Crystal	Symmetry	System	Theory	Remark	Result
triclinic RhCo2NiAg2	P1	-	DFT (PBEsol)	-	volume 13.2 Å³ per atom
hexagonal Ta5BGe3	P63/mcm	neutral C_i defect, 36-atom cell, from the pure elements	BEEF-vdW	doubtful: it includes the strain energy of another functional's geometry	formation energy 2.77 eV
IrPd3Ni4Si8	Cm	-	HISS	-	density of states within about 0.4 eV of the Fermi level 0.200 states/eV per atom
Nb2WAlC2	P63mc	Fe substituting for Al, 1 in 8	r2SCAN meta-GGA	-	lattice constant a 3.075 Å; lattice constant c 19.04 Å; mean distance from the doped site to its 12 nearest neighbours 2.953 Å; change in volume per atom -0.173 %
LiPoO2Br	P21/m	(001) surface, 7.2 Å film	r2SCAN meta-GGA	-	surface energy 0.82 J/m²
rock-salt LaS	Fm-3m	-	DFT (PBEsol)	-	density of states within about 0.4 eV of the Fermi level 0.493 states/eV per atom
chalcopyrite CuBSe2	-	Zr_Cu defect, 1 in 8	DFT (PBEsol)	-	substitution energy 2.08 eV
MnAl6Si2	P-62m	(10-10) surface, 5.9 Å film	DFT (PBEsol)	-	density of states within about 0.2 eV of the Fermi level 0.401 states/eV per atom; largest spin moment on one atom 1.156 μB
trigonal B6PAs3Sb2	P3m1	Bi_As defect (site 1 of 3), 1 in 12	r2SCAN meta-GGA	-	lattice constant a 3.494 Å; lattice constant c 17.10 Å; mean distance from the doped site to its 4 nearest neighbours 2.278 Å; change in volume per atom 1.769 %
trigonal PtPd3Te8	P-3m1	Fe_Pd defect (site 2 of 2), 1 in 9	HSE12	-	density of states within about 0.4 eV of the Fermi level 0.273 states/eV per atom
monoclinic Mn2FePtNi8	Cm	-	PET-OMat-S (machine-learned potential)	-	volume 11.7 Å³ per atom
orthorhombic ordered Cd0.6Hg0.4Te	Imm2	(100) facet, 9.2 Å film	HSE06 hybrid DFT	-	surface energy 0.19 J/m²